formula  symmetry  case  method  remark  electron affinity (EA) [eV]  expt.
(010) Hg2ZnTe3 surface  Imm2  film 20.6 angstroms in thickness  PBEsol  -  4.76  -
Hf4Zr2Se11S  -  sheet  r2SCAN  -  5.07  -
Si3H  -  sheet, outermost H replaced by Cl  WC  -  4.84  -
(111) cubic silver oxide surface  Pn-3m  film 11.1 angstroms in thickness  LAK  -  4.62  -
(11-20) ScCdInO4 surface  R3m  film 3.4 angstroms in thickness  PBE0+D3(BJ)-ATM  -  3.04  -
boron nitride (BN)  -  (110) film, ca. 9 Å thick, outermost boron exchanged for aluminum  PBE  -  2.62  -
NaYS2  R-3m  (11-20) surface, 7.9 Å film  HSE06@PBE  -  2.09  -
(11-20) Zn4SSe2Te surface  P3m1  film 8.2 angstroms in thickness  PBE  -  3.69  -
AlBN2  P3m1  (11-20) surface, 8.6 Å film  PBE  -  2.44  -
rubidium hexafluoroantimonate (RbSbF6)  R-3  (11-20) face, film 15.5 angstroms in thickness  r²SCAN+D3(BJ)-ATM  -  3.95  -
InGaAlN3  P21  (001) surface, 9.8 Å film  PBEsol  -  4.54  -
WMoO6  Pmn2_1  sheet, 1-layer-thick film  HSE06@PBE  doubtful  6.56  -
In2GaAl2As5  R3m  (11-20) surface, 8.3 Å film  LDA  -  4.21  -
ScBiSb2Te6  Cm  sheet, 2-layer stack  rVV10  doubtful  5.16  -
(10-10) hexagonal diamond silicon surface  P6_3/mmc  H-terminated 13.3 Å slab  PBE0@PBE  doubtful: differences from other cells or methods may come from unequal k-meshes, smearings or other settings  3.18  -
silver sulfide (Ag2S)  Cmcm  (100) face, film 7.0 angstroms in thickness  LDA  -  4.65  Ag2S (P21/c): electron affinity = 3.66 eV
(11-20) SiGe surface  P-3m1  H-terminated 5.9 Å slab  PBEsol  -  3.19  -
K2SiF6  -  (110) film, about 12 Å thick  PBE  -  1.57  -
3R-MoSSe  R3m  sheet, 2 layers  rev-vdW-DF2  doubtful  3.82  -
(100) CsCNS surface  Pnma  film 15.9 angstroms in thickness  revTPSS  -  1.02  -
Mg2AsI  R3m  (11-20) surface, 11.0 Å film  PBEsol  -  3.75  -
Ga3Al2P4As  Cm  (010) surface, 5.8 Å film  PBE  -  4.96  -
molybdenum disulfide (MoS2)  -  neutral V_S in a sheet, supercell of 36 atoms  PBE  -  4.73  -
(11-20) Cu2InAlSe4 surface  P-3m1  film 3.9 angstroms in thickness  PBE  -  3.81  -